{"formula": "Heusler Au₂HfIn", "xc": "r2SCAN meta-GGA", "total magnetic moment per atom [μB per atom]": 0.00}
{"formula": "ordered ZnTe₀.₂₅S₀.₇₅", "sg": "P4̄3m", "xc": "r²SCAN+rVV10", "total magnetic moment per atom [μB per atom]": 0.00}